## BiHK2 (Cmcm, #63)
an optimally tuned hybrid (PBE-based) results
tuned share of exact exchange at short range: 39.0 %
spread of the Wannier function that it's tuned on: 4.05 Å²

## HgZnGeS4 (I-4)
an optimally tuned hybrid (PBE-based) results
tuned share of exact exchange at short range: 26.8 %
spread of the Wannier function that it's tuned on: 2.01 Å²

## Br6InSc (R3, #146)
an optimally tuned hybrid (PBE-based) results
tuned share of exact exchange at short range: 41.4 %
spread of the Wannier function that it's tuned on: 1.75 Å²

## Li6O9Si2Ti (Cmc21, #36)
an optimally tuned hybrid (PBE-based) results
tuned share of exact exchange at short range: 27.7 %
spread of the Wannier function that it's tuned on: 1.00 Å²